When Fe₂IrTcO₈ (#44) is calculated with DFT (r2SCAN), the V/N is 10 Å³/atom.
We ran DFT (r2SCAN) on Cs₂Pb₂O₃ (#199) and found that its calculated band-gap energy is 2.1 eV.
We ran r2SCAN+U on CrTi2O5 (Cc) and found that its maximum atomic magnetic moment μ_max is 2.43 Bohr magnetons, its net magnetization is 0.00 T and its energy gain of the FM state over the most stable alternative spin configuration is -10.6 meV per magnetic atom.
When K₄AgI₂Cl (#166) is calculated with r2SCAN+rVV10, the V/N is 39 Å³/atom.
When CsTaWO₆ (#74) is calculated with DFT (PBE), the V/N is 16 Å³/atom.
We ran hybrid DFT (HSE06) on Be₂(PO₄)F (#4) and found that its calculated Eg (direct) is 8.64 eV.
We ran r2SCAN+rVV10, under hydrostatic pressure on Ba₄Mo₉S₂₂ (#2) and found that its bulk modulus from hydrostatic compression is 40 GPa.
When CsNi3Se4 (P6/mmm) is calculated with DFT (r2SCAN), the V/N is 26 Å³/atom.
Experiment gives Tb3Fe5O12 (Ia-3d) a saturation moment per atom of 0.91 μB (garnet, saturation moment at 0 K). When terbium iron garnet (Tb₃Fe₅O₁₂) is calculated with r2SCAN+U (remark: 4f moments left out; the magnetic order is undecided), the net spin moment is 0.2 Bohr magnetons per atom.
When KMgNiF₆ (#131) is calculated with r2SCAN+U, the V/N is 13 Å³/atom.
Measurements on Ho2CdS4 (Fd-3m) find a density of 5.28 g/cm³ (spinel, experimental). When Ho2CdS4 (Fd-3m) is calculated with r2SCAN+rVV10, the calculated density is 5.47 g/cc and the decomposition energy (negative if stable) is 4 meV per atom.
We ran PET-MAD, harmonic (on a structure that the potential relaxed and DFT didn't) on ScBe2C2 (P-3m1) (element: C) and found that its wavenumber of the lowest-lying q = 0 optical phonon computed with an ML potential (negative for an unstable mode) is 321 cm⁻¹, its highest zone-centre mode wavenumber from an ML force field neglecting LO/TO splitting is 714 cm⁻¹, its minimum phonon frequency over cell-doubling q-points with a machine-learned interatomic potential (negative values denote imaginary frequencies) is 179 cm⁻¹, its imaginary soft-mode frequency from an ML potential (most negative value, 0 if none) is 0 cm⁻¹, its maximum phonon frequency (machine-learning potential) is 714 cm⁻¹ and its mean phonon frequency ⟨ω⟩ (MLIP) is 479 cm⁻¹.
When Cs₃Cr₂H₃F₆ (#156) is calculated with r2SCAN+rVV10, the net spin moment is 0.0 Bohr magnetons per atom.
We ran hybrid DFT (HSE06) on Hf₃N₃SeCl (#166) and found that its calculated band-gap energy is 1.8 eV.
When Lu₂Fe₃Ga (#194) is calculated with DFT (r2SCAN), the enthalpy of formation is -0.2 eV atom⁻¹.
We ran DFT (r2SCAN) on MgTa₂O₄ (#51) (spin polarization neglected) and found that its V/N is 11 Å³/atom.
When NaSrBiF6 (P3) is calculated with DFT (r2SCAN), the enthalpy of formation is -3.3 eV atom⁻¹.
When sodium hexafluorophosphate (NaPF₆) (#225) is calculated with r2SCAN0, the net spin moment is 0.0 Bohr magnetons per atom.
We ran r2SCAN+U on Mg₂ScCr₃O₈ (#5) and found that its maximum atomic magnetic moment μ_max is 2.45 Bohr magnetons, its net magnetization is 0.00 T and its energy gain of the FM state over the most stable alternative spin configuration is -17 meV per magnetic atom.
When RbCrO₂ (#166) (start: HSE06) is calculated with DFT (HSE06), the HSE06 starting-point band gap for G0W0 is 3.78 eV.
When Au₄I₃Cl (#35) (start: r²SCAN) is calculated with GW (G0W0@r2SCAN), the calculated band-gap energy is 2.5 eV.
We ran DFT (PBE) on TbNiAs (#194) and found that its V/N is 19 Å³/atom.
When FePS (#14) is calculated with DFT (r2SCAN), the enthalpy of formation is -0.5 eV atom⁻¹.
Measurements on La2O3 (hexagonal, P-3m1) find a density of 6.51 g/cm³ (X-ray). We ran DFT (PBEsol) on La2O3 (Pnma) and found that its calculated density is 7.02 g/cc.
When Ca₅GeAs₂ (#40) is calculated with r2SCAN+rVV10, the net spin moment is 0.0 Bohr magnetons per atom.
In experiments on PdPS (Pbcn), the optical gap is 1.38 eV (single crystal, 298 K, optical transmission) and the density is 5.13 g/cm³ (single crystal, directly measured). We ran HSEsol on PdPS (P21/c) and found that its calculated Eg (direct) is 1.69 eV, its calculated density is 5.51 g/cc and its decomposition energy (negative if stable) is 33 meV per atom.
We ran r2SCAN+rVV10 on Sc₂CS (#166) and found that its net spin moment is 0.0 Bohr magnetons per atom.
When Mn₉Be₄Al₃ (#139) is calculated with DFT (r2SCAN), the net spin moment is 1.2 Bohr magnetons per atom.
We ran DFT (r2SCAN) on MnFeO₃ (#8) and found that its net spin moment is 0.1 Bohr magnetons per atom.
We ran r2SCAN+rVV10 on TlCoMn₃O₈ (#166) and found that its V/N is 14 Å³/atom.
When Na2PdTe2 (Immm) is calculated with r2SCAN+rVV10, the V/N is 27 Å³/atom.
We ran DFT (r2SCAN) on half-Heusler LiCdP and found that its calculated density is 4.42 g/cc, its decomposition energy (negative if stable) is -83 meV per atom and its cohesive energy per atom is 2.58 eV atom⁻¹.